Computed values

We ran r2SCAN on a (001) film of SrPd4Bi2 (about 11 Å thick (on the ordered crystal's own axes), with Sb for the outermost Bi) and found that its calculated Eg is 0.0 eV. When a (100) film of IrCu (about 11 Å thick ({111} on the underlying cubic axes), with Al for the outermost Cu) is calculated with HSE06, the workfunction is 5.2 eV. We ran r2SCAN on a neutral oxygen interstitial defect (O_i) in ordered Ga0.875Al0.125As0.25Sb0.75 in Cm (vs. pure elements, 32 atoms/cell) and found that its defect formation enthalpy ΔHf is -2.0 eV. We ran PBEsol on a (100) slab of Au5Ta in C2/m (film 17.9 angstroms in thickness) and found that its specific surface energy is 1.1 J/m². We ran HSE06 on the neutral sulfur vacancy (V_S) (next to 3 Cd and 1 Zn) in ordered Cd0.6Zn0.4S0.4Te0.6 in Cm (supercell size: 30 atoms) and found that its calculated largest Eg near the Fermi energy is 1.156 eV and its calculated gap between the highest occupied and lowest unoccupied levels is 1.156 eV. We ran HISS on neutral phosphorus on the arsenic site (P_As) (site 3 of 3) in ordered InP0.25As0.75 in Pm (supercell size: 32 atoms) and found that its calculated largest Eg near the Fermi energy is 1.026 eV and its calculated gap between the highest occupied and lowest unoccupied levels is 1.026 eV. We ran HISS on a nanosheet of CrSCl in P3m1 (2L) and found that its largest local magnetic moment (spin contribution) is 3.048 μB. We ran HISS on Rb2CdSnTe4 in I-42m and found that its calculated Eg^dir is 2.218 eV and its harmonic average of the effective mass of holes over crystal directions is 0.728 m0. We ran PBEsol on a rhenium atom occupying a bismuth lattice site (Re_Bi) in GeBi2Te4 in R-3m (substituted fraction x = 1/8) (remark: doubtful: it includes the strain energy of another functional's geometry) and found that its substitutional energy is 3.0 eV. When a neutral W vacancy (site 3 of 3) in TaW7 in R-3m (32-atom cell, W-rich) is calculated with PBEsol, the defect formation enthalpy ΔHf is 4.3 eV. When AuAg2Sn in P4/mmm is calculated with OFR2, the density of states within about 0.4 eV of the Fermi energy is 0.312 states/eV per atom. We ran HSE06 on neutral zinc on the scandium site (Zn_Sc) in Zn9Sc2Ca in C2/m (supercell size: 36 atoms) and found that its density of states within about 0.4 eV of the Fermi energy is 0.358 states/eV per atom.